Simulation summary

At the EV93 level, an As substitutional on O (site 2 of 3) in zinkosite (ZnSO$_4$) (x_As = 3.12%) shows a net spin magnetisation per cell of 1.006 μ_B and a maximum local spin moment of 0.429 μ_B.